Calculated properties

Compound  Space group  Case  Method  Remark  Result
NaSnN  P6_3mc, hexagonal  -  r²SCAN+rVV10 and r²SCAN  -  square of the largest thickness-shear coupling factor k 7.6 %; maximum clamped-film piezoelectric constant e31,f 0.47 C/m²; max. energy harvesting FoM 1.9 GPa
double perovskite Mn2FeSbO6  -  temp. 300 K  r²SCAN+U  -  50% thermal conductivity accumulation frequency at 100 nm grain size 85 cm⁻¹; 90% thermal conductivity accumulation frequency at 100 nm grain size 279 cm⁻¹
Sr4N2S  Cmcm, orthorhombic  electron transport  r²SCAN+SOC  The undoped crystal's own electrons and holes change the coefficient by 10 μV/K or more up to 10¹⁸ per cm³ at 900 K, and the second set's often at heavier doping and lower temperature too. Those values hang on the gap, and on giving electrons and holes the same relaxation time. r2SCAN usually makes a gap too narrow. HSE06 gives these bands a gap of 1.32 eV  S (900 K, doping 1e+18 cm⁻³) -453 μV K⁻¹; S (900 K, doping 1e+19 cm⁻³) -313 μV K⁻¹; S (900 K, doping 1e+20 cm⁻³) -142 μV K⁻¹
CuMnHfS4  Imma, orthorhombic  temp. 300 K  r²SCAN  -  50% thermal conductivity accumulation frequency at 100 nm grain size 48 cm⁻¹; 90% thermal conductivity accumulation frequency at 100 nm grain size 162 cm⁻¹
Mg6FeO8  Fm-3m, cubic  -  r²SCAN+U and HSE06  -  wavenumber of the highest-lying longitudinal polar phonon 711 cm⁻¹
Bi2CoO3(SO4)  Pbcm  -  r²SCAN+U+rVV10 and HSE06  -  wavenumber of the highest-lying longitudinal polar phonon 1177 cm⁻¹
Ca(H2PO4)2·H2O  P-1  -  r²SCAN+rVV10  -  rms displacement of P along the a axis at 298 K 0.098 Å; rms vibrational amplitude of P in the b direction at 298 K 0.103 Å; √⟨u_c²⟩ of P at 298 K 0.098 Å; rms displacement of O along the a axis at 298 K 0.129 Å; rms vibrational amplitude of O in the b direction at 298 K 0.132 Å; √⟨u_c²⟩ of O at 298 K 0.130 Å
CaBi2FeO6  R3, rhombohedral  -  r²SCAN+U  without LO-TO splitting  top zone-centre optical mode 559 cm⁻¹
Ag3SbSe2S2  C2, monoclinic  -  r²SCAN and r²SCAN+rVV10  -  static relative permittivity 13
Mn3Cr2Si3O12 garnet  -  temp. 600 K  r²SCAN+U  -  ω at 50% κph accumulation 61 cm⁻¹; ω at 90% κph accumulation 406 cm⁻¹
MgZrNi2Bi2  I-42d, tetragonal  -  r²SCAN  -  optical dielectric constant 24.7; lattice contribution to the permittivity ε_latt 5.56; n 4.97; Δn 0.016; electronic zero-frequency reflectivity R(0) 0.442; electronic dipole polarizability 25.5 Å³ per formula unit
Cu3PSe3S  Cm, monoclinic  -  r²SCAN+SOC  The undoped crystal's own electrons and holes change the coefficient by 10 μV/K or more up to 10¹⁹ per cm³ at 600 K and up to 10²⁰ at 900 K, and the second set's often at heavier doping and lower temperature too. Those values, of which some even have their sign reversed, hang on the gap, and on giving electrons and holes the same relaxation time. r2SCAN usually makes a gap too narrow. HSE06 gives these bands a gap of 1.10 eV  σ/τ (undoped, 300 K) 0.00046 ×10¹⁸ per Ω m s; σ/τ (undoped, 600 K) 0.092 ×10¹⁸ per Ω m s; σ/τ (undoped, 900 K) 0.76 ×10¹⁸ per Ω m s
ZnMnTeO6  P-31c  -  r²SCAN+U  -  F_vib including zero-point energy at 50 K 76 meV/atom; F_vib including zero-point energy at 100 K 74 meV/atom; F_vib including zero-point energy at 200 K 67 meV/atom; F_vib including zero-point energy at 298 K 54 meV/atom; F_vib including zero-point energy at 600 K -22 meV/atom; F_vib including zero-point energy at 1000 K -177 meV/atom
Zn2(SeO3)F2  Pnma, orthorhombic  -  r²SCAN  -  Zn RMS displacement per axis at 0 K 0.042 Å; Se RMS displacement per axis at 0 K 0.037 Å; O RMS displacement per axis at 0 K 0.059 Å; F RMS displacement per axis at 0 K 0.062 Å
Si2Te3  P-31m, trigonal  temp. 600 K  r²SCAN+rVV10  -  median free path of the heat carriers 22 nm; median group velocity of heat-carrying phonons 2.0 km/s; median phonon lifetime (heat-carrying modes) 9.1 ps
InAlSb2  I-42d  electrons  r²SCAN+SOC  The undoped crystal's own electrons and holes change the coefficient by 10 μV/K or more up to 10¹⁸ per cm³ at 900 K, and the second set's often at heavier doping and lower temperature too. Those values hang on the gap, and on giving electrons and holes the same relaxation time. r2SCAN usually makes a gap too narrow. HSE06 gives these bands a gap of 1.15 eV  S (900 K, doping 1e+18 cm⁻³) -591 μV K⁻¹; S (900 K, doping 1e+19 cm⁻³) -409 μV K⁻¹; S (900 K, doping 1e+20 cm⁻³) -232 μV K⁻¹; S (900 K, doping 1e+21 cm⁻³) -106 μV K⁻¹
PbAl2S4  Cccm, orthorhombic  temp. 300 K  r²SCAN  -  median group velocity vg of the heat carriers in the direction of maximum thermal conductivity 3.1 km/s; median phonon scattering time for heat-carrying modes in the direction of best heat conduction 1.4 ps
rock-salt ErAs  -  hole carriers  r²SCAN+SOC  The undoped crystal's own electrons and holes change the coefficient by 10 μV/K or more up to 10²⁰ per cm³ at 300 K, up to 10²¹ at 600 K and up to 10²¹ at 900 K, and the second set's often at heavier doping and lower temperature too. Those values, of which some even have their sign reversed, hang on the overlap, and on giving electrons and holes the same relaxation time. r2SCAN can close a real gap. In the DFT code and without spin-orbit coupling, HSE06 gives these bands no gap  S (600 K, doping 1e+18 cm⁻³) -14 μV K⁻¹; S (600 K, doping 1e+19 cm⁻³) -14 μV K⁻¹; S (600 K, doping 1e+20 cm⁻³) -12 μV K⁻¹; S (600 K, doping 1e+21 cm⁻³) 19 μV K⁻¹
CaCo2Si2  I4/mmm, tetragonal  -  r²SCAN  -  energy of the highest-frequency phonon mode 51 meV
Ba2MoO5  I4mm, tetragonal  -  r²SCAN  signs depend on the cell's orientation  electrooptic constant r33 2.49 pm/V; electrooptic constant r51 -2.02 pm/V; electrooptic constant r13 -0.14 pm/V
NaCuMnSe2  P3m1, trigonal  -  r²SCAN  -  average second-order on-site IFC of Na atoms 29 N/m; average second-order on-site IFC of Cu atoms 39 N/m; average second-order on-site IFC of Mn atoms 101 N/m; average second-order on-site IFC of Se atoms 105 N/m
ordered In0.875Al0.125As  F-43m, cubic  -  r²SCAN and r²SCAN+rVV10  -  wavenumber of the highest-lying longitudinal polar phonon 327 cm⁻¹
La2O2(O2)  Immm, orthorhombic  temp. 300 K  r²SCAN  -  lattice contribution to the thermal conductivity parallel to a 11 W/mK; lattice contribution to the b-axis thermal conductivity 9.8 W/mK; lattice part of the thermal conductivity along c 5.2 W/mK
Ag2CdSnTe2Se2  Fmm2, orthorhombic  electron transport  r²SCAN+SOC  The undoped crystal's own electrons and holes change the coefficient by 10 μV/K or more up to 10¹⁸ per cm³ at 300 K, up to 10¹⁹ at 600 K and up to 10¹⁹ at 900 K, and the second set's often at heavier doping and lower temperature too. Those values hang on the gap, and on giving electrons and holes the same relaxation time. r2SCAN usually makes a gap too narrow. HSE06 gives these bands a gap of 0.35 eV  S (600 K, doping 1e+18 cm⁻³) -44 μV K⁻¹; S (600 K, doping 1e+19 cm⁻³) -101 μV K⁻¹; S (600 K, doping 1e+20 cm⁻³) -85 μV K⁻¹